Q: What does r2SCAN give for LuYO3 (P63/mmc, No. 194)?
A: The highest polar longitudinal optical phonon frequency is 653 cm-1.

Q: What does r²SCAN and r²SCAN+rVV10 give for BaLaAuS3 (Cmcm, No. 63)?
A: The highest polar longitudinal optical phonon frequency is 280 cm-1.

Q: What does r²SCAN+U and HSE06 give for GaGeMoO6 (P42nm, No. 102)?
A: The highest polar longitudinal optical phonon frequency is 812 cm-1.

Task: estimate the r²SCAN and HSE06 result for La6RhO12 (R-3).
Answer: highest polar longitudinal optical phonon frequency 614 cm-1

Task: estimate the r2SCAN result for SnB4S7 (Pmn21, No. 31).
Answer: highest polar longitudinal optical phonon frequency 773 cm-1

Task: estimate the r2SCAN result for SrTiSi3O9 (P-6c2).
Answer: highest polar longitudinal optical phonon frequency 1120 cm-1

Q: What does r²SCAN+U and HSE06 give for CaMoSbO6 (C2/c)?
A: The highest polar longitudinal optical phonon frequency is 761 cm-1.

Q: What does r²SCAN and r²SCAN+rVV10 give for Mg2TeSe (P3m1)?
A: The highest polar longitudinal optical phonon frequency is 327 cm-1.

Task: estimate the r²SCAN and HSE06 result for double perovskite Sr2CuTeO6.
Answer: highest polar longitudinal optical phonon frequency 751 cm-1

Q: What does r²SCAN and r²SCAN+rVV10 give for CsYZnTe3 (Cmcm, No. 63)?
A: The highest polar longitudinal optical phonon frequency is 203 cm-1.

Q: What does r²SCAN and r²SCAN+rVV10 give for TeSe5 (C2, No. 5)?
A: The highest polar longitudinal optical phonon frequency is 231 cm-1.

Task: estimate the r²SCAN and r²SCAN+rVV10 result for Cu2MgSiTe4 (I-42m, No. 121).
Answer: highest polar longitudinal optical phonon frequency 370 cm-1

Task: estimate the r²SCAN and r²SCAN+rVV10 result for InBr2 (Pnna, No. 52).
Answer: highest polar longitudinal optical phonon frequency 248 cm-1

Q: What does r2SCAN give for SrTiGe2O7 (C2, No. 5)?
A: The highest polar longitudinal optical phonon frequency is 894 cm-1.

Task: estimate the r2SCAN result for Sr2MoO5 (P1, No. 1).
Answer: highest polar longitudinal optical phonon frequency 899 cm-1

Task: estimate the r²SCAN and r²SCAN+rVV10 result for NaInTe2 (I4/mcm, No. 140).
Answer: highest polar longitudinal optical phonon frequency 183 cm-1

Q: What does r2SCAN give for SrCaMgSi2O7 (P21, No. 4)?
A: The highest polar longitudinal optical phonon frequency is 1086 cm-1.

Task: estimate the r2SCAN result for YCuS2 (P2/m, No. 10).
Answer: highest polar longitudinal optical phonon frequency 333 cm-1

Task: estimate the r2SCAN result for SrWN3 (P1, No. 1).
Answer: highest polar longitudinal optical phonon frequency 982 cm-1

Task: estimate the r2SCAN result for BaBiNbO6 (P-31c, No. 163).
Answer: highest polar longitudinal optical phonon frequency 635 cm-1

Q: What does r2SCAN give for SrCaB5O9Cl·H2O (P1, No. 1)?
A: The highest polar longitudinal optical phonon frequency is 3504 cm-1.

Q: What does r²SCAN+U and HSE06 give for rhombohedral FeF3?
A: The highest polar longitudinal optical phonon frequency is 673 cm-1.

Task: estimate the r²SCAN+U and HSE06 result for MnSiO3 (C2/c, No. 15).
Answer: highest polar longitudinal optical phonon frequency 1105 cm-1

Q: What does r²SCAN and r²SCAN+rVV10 give for sulvanite-type Cu3VTe4 (P-43m, No. 215)?
A: The highest polar longitudinal optical phonon frequency is 295 cm-1.

Task: estimate the r2SCAN result for Ba2NbN3 (C2/c, No. 15).
Answer: highest polar longitudinal optical phonon frequency 900 cm-1

Q: What does r²SCAN and HSE06 give for NaMnSb (P4/nmm, No. 129)?
A: The highest polar longitudinal optical phonon frequency is 214 cm-1.

Q: What does r2SCAN give for CdZnO2 (Pmn21, No. 31)?
A: The highest polar longitudinal optical phonon frequency is 539 cm-1.

Task: estimate the r2SCAN result for NaAg(CN)2 (C2/c, No. 15).
Answer: highest polar longitudinal optical phonon frequency 2215 cm-1

Task: estimate the r2SCAN result for K2MoO3(SeO3) (P21/c, No. 14).
Answer: highest polar longitudinal optical phonon frequency 933 cm-1

Q: What does r²SCAN and HSE06 give for Ba2Ru3O8 (C2/m, No. 12)?
A: The highest polar longitudinal optical phonon frequency is 670 cm-1.

Q: What does r²SCAN+rVV10 and HSE06 give for Ca5MnSe6 (C2/m, No. 12)?
A: The highest polar longitudinal optical phonon frequency is 274 cm-1.

Q: What does r²SCAN+U and HSE06 give for KBaFeO3 (Cmce, No. 64)?
A: The highest polar longitudinal optical phonon frequency is 783 cm-1.